Computed values

Q: What does LDA give for TiO₂ in the rutile structure ((100) film strained 25% of the way to the lattice of SnO2, space group Pnn2, the ideal rutile cell's axes, single domain at 0 K and fixed strain) (remark: the same calculation in r2SCAN+rVV10 missed its lab check; functionals disagree on how polar it is; the cell is polar, so this may be a frozen ferroelectric's response; undoped rutile TiO2 comes out much too soft)?
A: The average static dielectric constant is 473, the out-of-plane static dielectric constant is 226, the static relative permittivity along the a axis is 226, the static κ along the b axis is 363 and the static dielectric constant along c is 830.

Task: estimate the PBEsol result for the tetragonal polymorph of ZrO₂ (P42/nmc) with 3.12% of its cation sites taken by Ca and 3.12% by Mo (zero external stress, random alloy modelled by one Zr₃₀CaMoO₆₄ SQS) (remark: the same calculation in r2SCAN+rVV10 missed its lab check).
Answer: mean static dielectric constant at fixed strain 43.9, lowest principal static dielectric constant at constant strain 22.3, middle eigenvalue of the static dielectric tensor at fixed strain 51.6 and largest principal static dielectric constant at fixed strain 57.9

Q: What does PBEsol give for Pca2₁ ZrO₂ with Ba on 3.12% and Nb on 6.25% of the cation sites (zero external stress, random alloy modelled by one Zr₂₉Nb₂BaO₆₄ SQS)?
A: The mean static dielectric constant at fixed strain is 28.7, the static dielectric constant along the long a axis at fixed strain is 24.6, the static dielectric tensor component ε_22 at constant strain is 32.1 and the static relative permittivity ε_r along the polar c-axis at constant strain is 29.3.

Q: What does PBEsol give for polar orthorhombic (Pca21) Hf0.5Zr0.5O2 with Fe on 6.25% of the cation sites and compensating vacancies on 1.56% of the O sites (stress-free, one quasi-random Hf15Zr15Fe2O63 cell)?
A: The mean static dielectric constant at fixed strain is 25.9, the static dielectric constant along the long a axis at fixed strain is 21.7, the static dielectric tensor component ε_22 at constant strain is 27.3 and the static relative permittivity ε_r along the polar c-axis at constant strain is 28.7.

Task: estimate the PBEsol result for tetragonal (P42/nmc) ZrO2 with Y on 6.25% of the cation sites, Ti on 3.12% of the cation sites and compensating vacancies on 1.56% of the O sites (stress-free, one quasi-random Zr29Y2TiO63 cell) (remark: the same calculation in r2SCAN+rVV10 missed its lab check).
Answer: mean static dielectric constant at fixed strain 40.3, lowest principal static dielectric constant at constant strain 23.3, middle eigenvalue of the static dielectric tensor at fixed strain 44.7 and largest principal static dielectric constant at fixed strain 53.0

Task: estimate the r2SCAN+rVV10 result for tetragonal (P42/nmc) ZrO2 with Si on 3.12% of the cation sites and uncompensated vacancies on 1.56% of the O sites (stress-free, one quasi-random Zr31SiO63 cell) (remark: this method missed its lab check).
Answer: mean static dielectric constant at fixed strain 40.6, lowest principal static dielectric constant at constant strain 20.4, middle eigenvalue of the static dielectric tensor at fixed strain 49.1 and largest principal static dielectric constant at fixed strain 52.2

Q: What does r²SCAN give for Ti-doped t-HfO₂ (P42/nmc, 6.25% Ti on cation sites) (ε_xx = ε_yy = -2% referred to the polar phase's (001) plane, this phase's own lowest-energy orientation, one SQS realization, Hf₃₀Ti₂O₆₄) (remark: the same calculation in r2SCAN+rVV10 missed its lab check; the tetragonal cell is distorted, and is tetragonal only on average)?
A: The mean static dielectric constant at fixed strain is 28.8, the out-of-plane static permittivity at constant strain, with the four-fold axis perpendicular to the film is 18.4, the lowest principal static dielectric constant at constant strain is 18.4, the middle eigenvalue of the static dielectric tensor at fixed strain is 30.1 and the largest principal static dielectric constant at fixed strain is 37.8.

Q: What does r²SCAN give for P21/c HfO₂ with 6.25% of the cations replaced by Sc, charge-balanced by O vacancies at 1.56% site concentration (ε_xx = ε_yy = -2% referred to the polar phase's (001) plane, this phase's own lowest-energy orientation, one SQS realization, Hf₃₀Sc₂O₆₃) (remark: not checked against measurements)?
A: The mean static dielectric constant at fixed strain is 16.6, the out-of-plane static permittivity at fixed strain, long axis along the film normal and twofold axis in plane is 14.7, the average ion-clamped dielectric constant ε_∞ is 4.55, the lowest principal static dielectric constant at constant strain is 14.2, the middle eigenvalue of the static dielectric tensor at fixed strain is 17.5 and the largest principal static dielectric constant at fixed strain is 18.2.

Q: What does r2SCAN+rVV10 give for ZrO₂ in the polar orthorhombic Pca2_1 structure with La replacing 6.25% and Gd replacing 6.25% of the cations, charge-balanced by vacancies on 3.12% of the O sites (zero external stress, random alloy modelled by one Zr₂₈La₂Gd₂O₆₂ SQS) (remark: the polar phase is strongly distorted; linear only in small fields)?
A: The mean static dielectric constant at fixed strain is 30.7, the static dielectric constant along the long a axis at fixed strain is 22.8, the static dielectric tensor component ε_22 at constant strain is 28.2 and the static relative permittivity ε_r along the polar c-axis at constant strain is 41.1.

Q: What does PBEsol give for tetragonal P42/nmc Hf₀.₅Zr₀.₅O₂ with Ca substituting 6.25% of the cation sites and charge-compensating vacancies on 3.12% of the O sites (ε_xx = ε_yy = +2% referred to the polar phase's (111) plane, this phase's own lowest-energy orientation, one SQS realization, Hf₁₅Zr₁₅Ca₂O₆₂) (remark: the same calculation in r2SCAN+rVV10 missed its lab check; the tetragonal cell is distorted, and is tetragonal only on average)?
A: The mean static dielectric constant at fixed strain is 37.3, the clamped static out-of-plane κ for a fourfold axis about 55° to the film normal is 25.4, the lowest principal static dielectric constant at constant strain is 24.6, the middle eigenvalue of the static dielectric tensor at fixed strain is 30.3 and the largest principal static dielectric constant at fixed strain is 57.0.

Q: What does r²SCAN give for polar orthorhombic ZrO₂ with Ce substituting for 6.25% of the cations (zero external stress, random alloy modelled by one Zr₃₀Ce₂O₆₄ SQS)?
A: The mean static dielectric constant at fixed strain is 27.2, the static dielectric constant along the long a axis at fixed strain is 22.8, the static dielectric tensor component ε_22 at constant strain is 29.1 and the static relative permittivity ε_r along the polar c-axis at constant strain is 29.7.

Q: What does PBEsol give for a (111)-oriented SrTiO₃/SrHfO₃ perovskite superlattice (layers 1 and 1 cation planes thick, unstressed P21/c cell, pseudo-cubic axes ordered a ≤ b ≤ c, one domain at 0 K, strain held fixed) (remark: the same calculation in r2SCAN+rVV10 missed its lab check; omits the quantum motion that keeps real SrTiO3 non-polar)?
A: The average static dielectric constant is 60.8, the ε_⊥(ω = 0) normal to the layers is 55.1, the static relative permittivity along the a axis is 60.9, the static κ along the b axis is 60.8 and the static dielectric constant along c is 60.8.

Task: estimate the LDA result for tetragonal P42/nmc Hf₀.₅Zr₀.₅O₂ with Ho substituting 6.25% of the cation sites and charge-compensating vacancies on 1.56% of the O sites (zero external stress, random alloy modelled by one Hf₁₅Zr₁₅Ho₂O₆₃ SQS) (remark: the same calculation in r2SCAN+rVV10 missed its lab check).
Answer: mean static dielectric constant at fixed strain 38.5, lowest principal static dielectric constant at constant strain 22.9, middle eigenvalue of the static dielectric tensor at fixed strain 43.1 and largest principal static dielectric constant at fixed strain 49.6

Q: What does r2SCAN+rVV10 give for tetragonal ZrO₂ (P42/nmc) (epitaxially strained to the (101) plane of the polar phase at 0% biaxial strain, in its own lowest-energy orientation) (remark: this method missed its lab check)?
A: The mean static dielectric constant at fixed strain is 47.5, the clamped static out-of-plane κ for a fourfold axis about 45° to the film normal is 40.6, the lowest principal static dielectric constant at constant strain is 18.1, the middle eigenvalue of the static dielectric tensor at fixed strain is 60.8 and the largest principal static dielectric constant at fixed strain is 63.7.

Q: What does LDA give for P21/c ZrO₂ with 12.5% of the cations replaced by Gd, charge-balanced by O vacancies at 3.12% site concentration (ε_xx = ε_yy = 0% referred to the polar phase's (001) plane, this phase's own lowest-energy orientation, one SQS realization, Zr₂₈Gd₄O₆₂) (remark: not checked against measurements)?
A: The mean static dielectric constant at fixed strain is 19.1, the out-of-plane static permittivity at fixed strain, long axis along the film normal and twofold axis in plane is 16.4, the average ion-clamped dielectric constant ε_∞ is 5.16, the lowest principal static dielectric constant at constant strain is 16.3, the middle eigenvalue of the static dielectric tensor at fixed strain is 19.9 and the largest principal static dielectric constant at fixed strain is 21.0.

Task: estimate the LDA result for P21/c ZrO₂ with 6.25% of the cations replaced by Ga, charge-balanced by O vacancies at 1.56% site concentration (ε_xx = ε_yy = 0% referred to the polar phase's (001) plane, this phase's own lowest-energy orientation, one SQS realization, Zr₃₀Ga₂O₆₃) (remark: not checked against measurements).
Answer: mean static dielectric constant at fixed strain 19.4, out-of-plane static permittivity at fixed strain, long axis along the film normal and twofold axis in plane 16.5, average ion-clamped dielectric constant ε_∞ 5.25, lowest principal static dielectric constant at constant strain 16.2, middle eigenvalue of the static dielectric tensor at fixed strain 20.7 and largest principal static dielectric constant at fixed strain 21.4